Calculated properties

## Ba3Ta2Se9 [#14]
HSE06 results
E_form: -1.45 eV per atom

## Cr5Ge3 [#140]
revPBE results
E_form: 0.03 eV per atom